DFT results

crystal; space group; case; method; result; observed
Nb2O5; Pmm2, orthorhombic; under biaxial strain of -1% in the (010) plane; LDA; orientationally averaged effective hole mass (harmonic average) 1.881 m_e; -
B2 CoFe; Pm-3m, cubic; -; PW91; net magnetization 2.24 μB/atom; saturation moment per atom = 2.5 μB (0 K)
ZnCdMgO3; Cm, monoclinic; under biaxial strain of -1.5% in the (001) plane; SevenNet-l3i5 (machine-learned potential); "E_strained − E_unstrained 2.680 meV/atom; mean biaxial stress (tension positive) -2.103 GPa"; -
ordered In0.5Al0.5P; P-4m2, tetragonal; ε_[001] = -2%, uniaxial; PBE; atomic volume 23.3 Å³ per atom; -